DFT results

Within HSE, B on Si's site next to B on Si's site in beta-Si3N4 (P63/m) (charge -1, spin 1/2, about Cs symmetry, nucleus: N with 3 Si at 1.72 to 1.73 Å, 2.83 Å from the atom with the most spin, mean of 2 alike) is found to have an isotropic ¹⁴N hfcc of 3.79 MHz, a dipolar hyperfine coupling T of ¹⁴N (A∥ = A_iso + 2T) of 3.10 MHz, a ¹⁴N NQCC of -1.85 MHz, a ηQ of 0.07, a Voronoi spin population of the atom of 0.051 electrons and a spin-up minus spin-down s occupation in the atom's PAW sphere of 0.002 electrons.